DFT results

formula; symmetry; system; functional; remark; result
a-HfO₂/a-SiO₂ stack; -; "Si atom (bonded to 4 O at 1.60 to 1.65 Å; 3.4 Å from the defect's centre; 2.3 Å into the amorphous SiO2 from the interface) at interstitial H (charge +1; 2.1 Å into the amorphous SiO2 from the interface) in a stack"; PBEsol ΔSCF on HSE06 geometries; "atoms' shifts narrowly missed their lab check; one small model of the interface; the frozen core made Si's shifts 12% too large in test molecules"; Si 2p final-state shift, referenced to the mean peak position in the interior of the pristine amorphous SiO₂ -0.23 eV
SiO₂/4H-SiC stack with (0001) and (000-1) interfaces (model 3); -; "Si atom (bonded to 3 O at 1.66 to 1.76 Å and 2 C at 2.02 to 2.12 Å; bonded to the added C; 1.2 Å into the amorphous SiO2 from the interface at the C face (000-1) of 4H-SiC) at interstitial C (charge 0; 0.4 Å into the amorphous SiO2 from the interface at the C face (000-1) of 4H-SiC) in a stack"; PBEsol ΔSCF on HSE06 geometries; "atoms' shifts narrowly missed their lab check; one small model of the interface; a lower structure may be missing; the frozen core made Si's shifts 12% too large in test molecules; includes this model's interface dipole"; final-state shift ΔE_final(Si 2p) vs. the mean line inside defect-free 4H-SiC 0.60 eV
SiO2 on Si3N4 (model 2); -; "Si atom (bonded to 3 N at 1.71 to 1.75 Å and 1 Si at 2.33 Å; 0.0 Å from the defect's centre; 5.4 Å into the amorphous Si3N4 from the interface) at a Si dangling bond (backed by three N) (charge -1; 5.4 Å into the amorphous Si3N4 from the interface) in a stack"; PBEsol ΔSCF on HSE06 geometries; "atoms' shifts narrowly missed their lab check; one small model of the interface; the defect has rebonded away from its first site; the frozen core made Si's shifts 12% too large in test molecules"; Si 2p final-state shift, referenced to the mean peak position in the interior of the pristine amorphous Si₃N₄ -0.13 eV
a-SiO₂/a-InGaZnO₄ stack; -; "Si atom (bonded to 4 O at 1.59 to 1.63 Å; 2.7 Å from the defect's centre; 2.2 Å into the amorphous SiO2 from the interface) at an O vacancy (charge +2; 3.0 Å into the amorphous SiO2 from the interface) in a stack"; PBEsol ΔSCF on HSE06 geometries; "atoms' shifts narrowly missed their lab check; one small model of the interface; includes a wider rearrangement of the stack; atoms move off their sites; the frozen core made Si's shifts 12% too large in test molecules"; Si 2p final-state shift, referenced to the mean peak position in the interior of the pristine amorphous SiO₂ -0.13 eV
alpha-quartz SiO2; P3221; vacancy of Si, charge -4, atom: Si with 5 O at 1.66 to 1.85 Å and 1 Si at 2.50 Å, 1.8 Å from the defect; r2SCAN ΔSCF; "such values missed their lab check; the frozen core may make Si's shifts 10 to 20% too large"; screening contribution to the Si 2p binding-energy shift with respect to the pristine crystal -0.30 eV